Task: estimate the PBEsol result for tetragonal Br1 Cl6 Cu1 K2 (space group I4/mmm) (remark: doubtful).
Answer: hole mass (harmonic mean over directions) 0.402 m_e

Q: What does PBEsol give for YScInN3 (space group Pmmn) (remark: doubtful)?
A: The hole mass (harmonic mean over directions) is 0.568 m_e.

Q: What does WC give for monoclinic Ag1 Al1 Se2 Si1 Te2 (space group C2) (remark: doubtful)?
A: The hole mass (harmonic mean over directions) is 0.758 m_e.

Task: estimate the r2SCAN+rVV10 result for a sheet of AgP2BiSe6 (space group R-3) (1 layer) (remark: doubtful).
Answer: hole mass (harmonic mean over directions) 0.989 m_e

Q: What does r2SCAN+rVV10 give for Pb2Bi2AsPO10 (space group P1)?
A: The hole mass (harmonic mean over directions) is 2.412 m_e and the energy of mixing from PbBiPO5 and PbBiAsO5 in the P-1 structure is 3.405 meV/atom.

Task: estimate the TASK result for monoclinic Al1 In1 N4 Sc1 Y1 (space group P2/m).
Answer: hole mass (harmonic mean over directions) 0.824 m_e

Task: estimate the r2SCAN result for monoclinic Al1 Ga2 P3 Si3 (space group Cm).
Answer: hole mass (harmonic mean over directions) 0.295 m_e and energy of mixing from AlSiP and GaSiP in the R3m structure 1.399 meV/atom

Q: What does WC give for monoclinic Ag1 Al1 S1 Te1 (space group Cc)?
A: The hole mass (harmonic mean over directions) is 0.344 m_e, the shear modulus (Hill average) is 17.60 GPa, the Young's modulus (Hill average) is 48.04 GPa, the highest zone-centre vibration of the computed cell is 423.5 cm⁻¹, the Poisson's ratio (Hill average) is 0.365 and the longitudinal speed of sound in a polycrystal is 4.114 km/s.

Q: What does LDA+U give for Ti2GeO6 (space group P42/mnm)?
A: The hole mass (harmonic mean over directions) is 1.714 m_e.

Q: What does HSE06 give for cubic strontium hexafluorotitanate (space group Fm-3m) (remark: doubtful)?
A: The hole mass (harmonic mean over directions) is 6.694 m_e.

Task: estimate the r2SCAN result for trigonal As1 Au1 H1 La1 (space group P3m1).
Answer: hole mass (harmonic mean over directions) 0.176 m_e

Q: What does rev-vdW-DF2 give for monoclinic S4 Se2 Sn3 (space group C2/m) (remark: doubtful)?
A: The hole mass (harmonic mean over directions) is 0.480 m_e.

Task: estimate the PBEsol+D3(BJ) result for trigonal I2 Mg2 Se1 (space group P-3m1).
Answer: hole mass (harmonic mean over directions) 0.522 m_e

Task: estimate the r2SCAN result for rhombohedral B3 Ba3 Li1 N6 Sr1 (space group R-3m).
Answer: hole mass (harmonic mean over directions) 0.806 m_e

Q: What does r2SCAN give for monoclinic Bi2 O2 S3 Sr2 (space group C2/m)?
A: The hole mass (harmonic mean over directions) is 0.552 m_e.

Q: What does PBEsol give for CaTiIrGa (space group F-43m) (remark: doubtful)?
A: The hole mass (harmonic mean over directions) is 1.040 m_e.

Task: estimate the BEEF-vdW result for monoclinic Ag1 Au1 S4 Sn1 Sr1 (space group C2).
Answer: hole mass (harmonic mean over directions) 0.605 m_e

Q: What does r2SCAN+SOC give for monoclinic ordered Hg0.5Zn0.5S (space group Cm)?
A: The hole mass (harmonic mean over directions) is 0.268 m_e.

Q: What does LDA give for HgPb2Br4 (space group C2/m)?
A: The hole mass (harmonic mean over directions) is 0.409 m_e.

Q: What does r2SCAN give for orthorhombic Br2 Cd1 Cl2 K1 Rb1 (space group Cmcm) (remark: doubtful)?
A: The hole mass (harmonic mean over directions) is 1.815 m_e.

Q: What does PBEsol give for Zn4SiGe3O12 (space group Cm) (remark: doubtful)?
A: The hole mass (harmonic mean over directions) is 1.961 m_e.

Task: estimate the r2SCAN result for tetragonal Fe2 Nb4 Ni1 Pt1 Sn4 (space group I-4).
Answer: hole mass (harmonic mean over directions) 1.108 m_e, shear modulus (Hill average) 75.89 GPa, Young's modulus (Hill average) 197.7 GPa, energy of mixing from Nb2FePtSn2 and Nb2FeNiSn2 in the I-42d structure 6.072 meV/atom, Poisson's ratio (Hill average) 0.302 and longitudinal speed of sound in a polycrystal 5.401 km/s

Task: estimate the HSE06 result for cubic dimagnesium carbide (space group Fm-3m).
Answer: hole mass (harmonic mean over directions) 0.371 m_e, shear modulus (Hill average) 88.64 GPa, Young's modulus (Hill average) 205.2 GPa, elastic constant C11 301.0 GPa, elastic constant C12 -0.66 GPa and elastic constant C44 61.17 GPa

Task: estimate the r2SCAN result for SrCaGe (space group F-43m).
Answer: hole mass (harmonic mean over directions) 0.629 m_e

Q: What does PBEsol give for Cd8Zn2SeS7Te2 (space group C2)?
A: The hole mass (harmonic mean over directions) is 0.561 m_e and the energy of mixing from Cd4ZnS4Te and Cd4ZnSe4Te in the Imm2 structure is 1.060 meV/atom.

Task: estimate the r2SCAN+D3(BJ) result for a two-dimensional crystal of monoclinic Mo1 S4 Te2 W2 (space group Cm) (2 layers).
Answer: hole mass (harmonic mean over directions) 1.806 m_e

Task: estimate the r2SCAN+rVV10 result for monoclinic ordered HfS1.75Se0.25 (space group Cm).
Answer: hole mass (harmonic mean over directions) 0.762 m_e

Q: What does rVV10 give for monoclinic Br1 I11 Pb4 Sr2 (space group Pm)?
A: The hole mass (harmonic mean over directions) is 0.848 m_e and the energy of mixing from SrPb2Br6 and SrPb2I6 in the R-3m structure is -7.851 meV/atom.

Q: What does r2SCAN give for Cs2IBr3F2 (space group I4mm) (remark: doubtful)?
A: The hole mass (harmonic mean over directions) is 1.894 m_e.

Task: estimate the rVV10 result for monoclinic ordered HfS1.5Se0.5 (space group Pm).
Answer: hole mass (harmonic mean over directions) 0.353 m_e

Task: estimate the HISS result for Rb2NaLaF6 (space group I4/m) (remark: doubtful).
Answer: hole mass (harmonic mean over directions) 6.320 m_e

Task: estimate the TM result for monoclinic Cl1 H1 K2 O1 (space group P2_1/m) (remark: doubtful).
Answer: hole mass (harmonic mean over directions) 3.538 m_e